{"compound": "a-Ta2O5 slab with 4.7 surface OH per nm²", "system": "reaction O-H* + Hf(NMe2)4 → O-Hf(NMe2)3* + HNMe2 (Hf(NMe2)4 = tetrakis(dimethylamido)hafnium) at a full inhibitor layer of acetylacetone (enol) (bound by Hacac + OH* → C5H7O2* + H2O; 3.1 per nm²), less one molecule per cell,, 1.27 nm² surface unit cell", "method": "r2SCAN+rVV10", "remark": "one patch of a glass that a learned potential made; other bonds change too; the slab has a lower form", "transition-state H–N distance (reacting atoms) [Å]": 1.45, "transition-state Hf–O distance (reacting atoms) [Å]": 2.24, "transition-state O–H distance (reacting atoms) [Å]": 1.12, "transition-state Hf–N distance (reacting atoms) [Å]": 2.22}
{"compound": "wurtzite GaN (11-20) slab model (space group P63mc, 8 cation layers, no substrate)", "system": "zero adsorbate coverage", "method": "r2SCAN+rVV10", "remark": "not checked against measurements", "projection of the mid-slab polar displacement onto its bulk direction, normalized by the bulk magnitude [%]": 102, "magnitude of the in-plane cation–anion polar displacement at the film center [Å]": 0.651, "magnitude of the out-of-plane cation–anion polar displacement at the film center [Å]": 0.000}
{"compound": "amorphous gallium zinc oxide with an atomic Ga:Zn ratio of 1:1", "system": "Zn atom (bonded to 4 O at 1.84 to 2.33 Å), pristine, quenched model 2", "method": "r2SCAN with semicore states", "remark": "such values missed their lab check; a learned potential made the glass", "C_Q (e²qQ/h) of ⁶⁷Zn [MHz]": -39.6}
{"compound": "underdense amorphous InGaZnO4 of density 5.53 g/cm³", "system": "O atom (neighbours Ga at 1.82 Å (which has 4 O), Zn at 1.98 Å (5 O), In at 2.14 Å (4 O); 2.4 Å from the defect) at an O vacancy (charge 0; the missing O was bonded to 1 In and 2 Ga; nearest metals Ga at 1.6 Å, In at 1.7 Å, Ga at 2.5 Å, Zn at 3.0 Å and Ga at 3.5 Å), 1 eV broadening applied, energy calibrant: measured ZnO peak", "method": "r2SCAN with a full core hole", "remark": "not checked against measurements; a learned potential made the glass", "peak photoabsorption cross section in the single-peaked O K-edge spectrum [Mb]": 1.25}
{"compound": "β-Si3N4(0001) with 6.0 NH2 and 6.0 NH per nm²", "system": "surface N atom (bonded to 2 H and Si, and to Ga of the adsorbate; donating an H bond to N; level with the adsorbate-free surface's top heavy atom) beside intact adsorbed GaMe3, coverage 0.67 per nm²", "method": "r2SCAN+rVV10", "length of the N–H bond [Å]": 1.02, "length of the N–Si bond [Å]": 1.77, "length of the N-Ga bond to the adsorbed species [Å]": 2.14, "H···N hydrogen-bond length (as donor) [Å]": 2.06}
{"compound": "OH,H-co-terminated Si(100)-(2×1), one OH and one H per dimer, with same-side placement of every OH in the row", "system": "etch step (*Si)2(*SiH)Si(OH) + H2O(g) → (*Si)(*SiH)Si(OH)2 + *SiH (H2O breaking the Si-Si back bond), surface unit cell of 1.18 nm²", "method": "r2SCAN+rVV10", "remark": "this method missed its lab check on barriers", "activation barrier relative to the adsorbed state [eV]": 1.61, "transition-state energy vs. reactants at infinite separation [eV]": 0.91, "transition-state energy relative to the final state, ETS − EFS [eV]": 1.52}
{"compound": "amorphous Ga-Zn oxide (Ga:Zn = 5:1)", "system": "Ga atom (bonded to 5 O; to 6 O without the defect; 2.12 Å from the defect) at an O vacancy (charge +2; the missing O was bonded to 3 Ga and 1 Zn; nearest metals Ga at 2.1 Å, Ga at 2.3 Å, Ga at 2.8 Å, Zn at 2.9 Å and Ga at 3.1 Å)", "method": "HSE06 on r2SCAN geometries", "remark": "such values missed their lab check; a learned potential made the glass; includes a lasting rearrangement of the glass", "⁷¹Ga quadrupolar coupling constant C_Q [MHz]": 21.8}
{"compound": "InAs", "space_group": "F-43m", "system": "interstitial Na at the coherent twin boundary on (111), a rotation twin, charge +1", "method": "r2SCAN", "remark": "not checked against measurements", "minimum segregation energy over sites in the planar fault, for the side of the polar fault on which the defect has the lower energy, negative if bound to the fault [eV]": -0.266}
{"compound": "the (201)[010] symmetric tilt grain boundary in C11b MoSi2", "method": "PBEsol", "remark": "not checked against measurements", "work of separation, W_sep [J/m2]": 3.69}
{"compound": "gas-phase reaction ZrCl3(O2CH) → ZrCl3 + O2CH", "method": "a collision-limit estimate on ωB97M-V//PBE0-D3(BJ)", "remark": "not checked against measurements", "upper-limit estimate of log10(k∞ / s⁻¹) at T = 200 °C": -37.5, "upper-limit estimate of log10(k∞ / s⁻¹) at T = 300 °C": -27.7, "upper-limit estimate of log10(k∞ / s⁻¹) at T = 400 °C": -20.8}
{"compound": "the reaction Ti(cyclo[CCHCHCHCH])Cl3* → TiCl3* + cyclo[CCHCHCHCH]* on Al-terminated γ-TiAl(110)", "method": "optB88-vdW//rev-vdW-DF2", "remark": "the same calculation in rev-vdW-DF2 missed its lab check", "activation energy (Ea) relative to the adsorbed reactant state [eV]": 0.56}
{"compound": "a-SiO2 slab with 4.1 surface OH per nm²", "system": "pyrrole adsorbed, A = 1.45 nm², P = 10 Pa", "method": "transition-state theory on ωB97M-V//r2SCAN+rVV10", "remark": "not checked against measurements; one patch of a glass that a learned potential made; the reference surface relaxed to a lower form; the slab has a lower form", "log10 θeq of the intact molecule at 250 °C, neglecting reactions": -4.2}
{"compound": "gaseous RhOF", "system": "name: fluorooxorhodium", "method": "ωB97M-V without VV10//ωB97X-D3(BJ)", "dipole moment [D]": 1.21}
{"compound": "amorphous ZrF4", "system": "reaction Zr(CH3)* + 3 F* → Zr vacancy + ZrF3(CH3)(g) at a top Zr atom (originally bonded to 6 F), surface unit cell of 1.39 nm²", "method": "HSE06-D3(BJ)//r2SCAN+rVV10", "remark": "not checked against measurements; one site of one small amorphous model", "desorption energy of the volatile etch product [eV]": 2.69}
{"compound": "P1 Ti2", "space_group": "P-62m, no. 189", "system": "structure optimized with r2SCAN", "method": "HSE06", "average carrier speed at the Fermi level [×10⁵ m/s]": 2.85}
{"compound": "amorphous Ga2O3", "system": "O atom (bonded to 3 Ga; 2.78 Å from the defect) at an O vacancy holding one H (charge -1; as H on metal; the missing O was bonded to 4 Ga; nearest metals Ga at 1.9 Å, Ga at 2.1 Å, Ga at 2.2 Å, Ga at 2.3 Å and Ga at 3.2 Å)", "method": "r2SCAN", "remark": "not checked against measurements; a learned potential made the glass; metals trap two of the electrons, and in HSE06 such forms are almost never as stable as charge +1; without the cell's charged background, about 0.2 eV higher per unit of positive charge; with the core hole its sign may differ", "O 1s BE shift (initial state only) vs. mean O BE of the defect-free film [eV]": 0.14, "initial-state O 1s core-level binding energy shift relative to the same atom in the defect-free structure [eV]": 0.21}
{"compound": "conversion of [Ta(C3H2O4)(OH)3(H2O)] to [Ta(C3H2O4)(C3H3O4)(OH)2(H2O)] in water with uptake of C3H4O4 and release of H2O", "system": "ligand, in any protonation state: malonate", "method": "ωB97M-V/SMD//B3LYP-D4 with no outer waters", "remark": "not checked against measurements, and ωB97M-V/SMD's mean absolute error on binding constants is 8.1 log units", "log K value for the reaction at 25 °C": -2.9, "standard molar Gibbs energy of reaction at 25 °C [kJ/mol]": 16.7}
{"compound": "CoAl", "space_group": "Pm-3m", "system": "O migration by the interstitial mechanism, under 1 bar each of H2O and H2, as if the solution stayed dilute and no compound formed", "method": "r2SCAN+rVV10 + harmonic transition-state theory on rescaled r2SCAN geometries and vibrations", "remark": "not checked against measurements; run without spin, though r2SCAN would give the crystal moments; the barrier differs much at the rougher settings that chose the path", "log₁₀ of the permeability Φ (atoms m⁻¹ s⁻¹) at 100 °C": -17.9, "log₁₀ of the permeability Φ (atoms m⁻¹ s⁻¹) at 400 °C": -0.9, "log₁₀ of the permeability Φ (atoms m⁻¹ s⁻¹) at 800 °C": 7.1}
{"compound": "reaction Ir(acac)(CO)2* + H* → Ir(CO)2* + Hacac* on Al/Ir-terminated IrAl(110)", "system": "Hacac: acetylacetone (enol), acac: acetylacetonate", "method": "harmonic transition-state theory on RPBE//rev-vdW-DF2", "remark": "the saddle is only one stage's, and another may be higher; DFT didn't follow the whole path", "log10 of the forward rate constant in site⁻¹ s⁻¹ at 200 °C and unit coverages": -8.0, "log10 of the forward rate constant in site⁻¹ s⁻¹ at 300 °C and unit coverages": -4.5, "log10 of the forward rate constant in site⁻¹ s⁻¹ at 400 °C and unit coverages": -2.1, "log10 of the reverse rate coefficient in s⁻¹ per surface site at 300 °C, for unit coverages of the reacting species": -0.1}
{"compound": "Mo(CO) adsorbed on Si-terminated Mo5Si3(110)", "method": "RPBE//rev-vdW-DF2", "remark": "the same calculation in rev-vdW-DF2 missed its lab check", "reaction energy to form it from solid molybdenum and gaseous CH4, H2O and H2 [eV]": 2.29}
{"compound": "reaction Ir(CH2CHCHCH2)(Cp)* + O* → Ir(cyclo[CCHCHCHCH])(CH2CHCHCH2)* + OH* on Ir(211)", "method": "rev-vdW-DF2", "remark": "this method missed its lab check; the barrier may be far too high, as the path may not begin at the reactant's lowest pose", "ETS − EIS, with the reactants adsorbed separately as the initial state [eV]": 1.34}
{"compound": "InP(001)-2×2:H", "system": "neutral Mg atom on In's site, one hydrogen bonded to each dimer, in-plane cell area 1.39 nm²", "method": "rev-vdW-DF2//r2SCAN+rVV10", "remark": "r2SCAN+rVV10 missed its lab check; a carrier lies partly on the slab's underside", "segregation energy from the tenth atomic layer to the second atomic layer (negative if favourable) [eV]": -0.23, "segregation energy from the tenth atomic layer to the fourth atomic layer (negative if favourable) [eV]": -0.24, "segregation energy from the tenth atomic layer to the sixth atomic layer (negative if favourable) [eV]": -0.06, "segregation energy from the tenth atomic layer to the eighth atomic layer (negative if favourable) [eV]": -0.03}
{"compound": "NH3 adsorbed on fluorinated bixbyite In2O3(111) with 3.4 bridging F per nm²", "system": "molecularly adsorbed at 0.56 per nm²", "method": "HSE06-D3//r2SCAN+rVV10", "remark": "not checked against measurements", "adsorption energy, negative when adsorption is favourable [eV]": -1.32}
{"compound": "gaseous SiF3(NiPr2)", "system": "name: (diisopropylamino)trifluorosilane", "method": "ωB97M-V//ωB97X-D3(BJ)", "remark": "not checked against measurements", "ionization energy without geometry relaxation [eV]": 9.00, "first adiabatic ionization energy [eV]": 8.50}
{"compound": "3C-carborundum", "system": "C self-interstitial, 3C polytype, charge +1, spin 1/2, about D2 symmetry", "method": "r2SCAN on HSE06 geometries", "integrated spin density summed over all C sites [electrons]": 0.84, "integrated spin density summed over all Si sites [electrons]": 0.16}
{"compound": "diamond-cubic germanium", "space_group": "Fd-3m, no. 227", "system": "substitutional Ru atom, total magnetization (μB): 0 for q = 0, 1 for q = -1", "method": "r2SCAN", "remark": "one charge would lose its carrier to a band; depends on the cell's size", "configuration-coordinate difference ΔQ between the q = 0 and q = -1 equilibrium geometries [amu^½ Å]": 0.54, "maximum atomic displacement between charge states 0 and -1 [Å]": 0.01}
{"compound": "an extra Mo atom in silicon-rich hydrogenated amorphous silicon nitride (SiN:H) with 13% H", "system": "charge +4, Fermi level at mid-gap, mean over cells' lowest sites", "method": "r2SCAN", "remark": "not checked against measurements; the glass is a bond-switching model; charge or spin leaves the guest in some cells", "solution energy with respect to elemental bulk Mo [eV]": 8.37, "solution energy with a gas-phase Mo atom as reference [eV]": 2.76}
{"compound": "Langmuir–Hinshelwood reaction of Ta(NH)I2* with H* yielding Ta(NH)I* and HI* on N-terminated epsilon-TaN(10-11)", "method": "rev-vdW-DF2", "remark": "this method puts whole depositions too far uphill", "ΔE_rxn (species adsorbed separately) [eV]": 2.42}
{"compound": "magnesium-doped tetragonal ZrO2 (space group P42/nmc) with Mg on 3.12% of its cation sites and compensating vacancies on 1.56% of its O sites", "system": "coherent with the (111) plane of the polar phase at 0% biaxial strain, in its own most stable orientation, one SQS supercell (Zr31MgO63)", "method": "HSE06 on r2SCAN+rVV10 geometries", "remark": "the same calculation in r2SCAN+rVV10 missed its lab check", "total energy relative to the ferroelectric orthorhombic (Pca2_1) film [meV per formula unit]": 22.1}
{"compound": "gaseous ZnHI", "system": "name: hydridoiodozinc", "method": "ωB97X-D3(BJ)", "ω_harm (mode 1 of 4, numbered by increasing wavenumber) [cm-1]": 274, "ω_harm (mode 2 of 4, numbered by increasing wavenumber) [cm-1]": 422, "ω_harm (mode 3 of 4, numbered by increasing wavenumber) [cm-1]": 423, "ω_harm (mode 4 of 4, numbered by increasing wavenumber) [cm-1]": 1975}
{"compound": "oxygen vacancy near the a-HfO2/a-InGaZn4O7 interface", "system": "a-InGaZn4O7 side, 6.6 Å from interface 2, local coordination 1 Ga + 1 In + 2 Zn, Fermi level at the valence band maximum of a-InGaZn4O7, O2 molecule reference", "method": "HISS", "remark": "one site in one model; not checked against measurements", "defect formation energy E_f for q = +1 [eV]": 1.68, "defect formation energy E_f for q = 0 [eV]": 4.33}
{"compound": "bare Cu(111)", "system": "tetrakis(dimethylamido)hafnium adsorbed on a full inhibitor layer of 1-octanethiol (bound by OctSH → C8H17S* + ½ H2; 6.1 per nm²), 1.48 nm² cell", "method": "transition-state theory on optB88-vdW//r2SCAN+rVV10", "remark": "not checked against measurements; with estimated vibrations", "log10 of the first-order rate constant for molecular desorption in s⁻¹ at 150 °C": 11.8}